At the PBEsol on r2SCAN geometries level, magnesium impurity atoms dissolved in RuAl in #221 (rich conditions defined by equilibrium with the elemental solids or by vacancy formation energies falling to zero, other intermetallic or compound phases disregarded) (remark: the same calculation in r2SCAN missed its lab check; this route is in doubt) shows an equilibrium activation energy of diffusion by Ru vacancies, from its most stable site (Ru-rich) of 4.17 eV, an equilibrium activation energy of diffusion by Al vacancies, from its most stable site (Ru-rich) of 5.70 eV, an equilibrium activation energy of diffusion by Ru vacancies, from its most stable site (Al-rich) of 2.69 eV and an equilibrium activation energy of diffusion by Al vacancies, from its most stable site (Al-rich) of 9.24 eV.
At the optB86b-vdW on r2SCAN geometries level, dissolved Mo in RuTi in Pm-3m (rich limits set by the pure elements or spontaneous vacancies, ignoring other compounds) (remark: the same calculation in r2SCAN missed its lab check; this route is in doubt) shows an equilibrium activation energy of diffusion by Ru vacancies, from its most stable site (Ru-rich) of 7.24 eV and an equilibrium activation energy of diffusion by Ru vacancies, from its most stable site (Ti-rich) of 5.32 eV.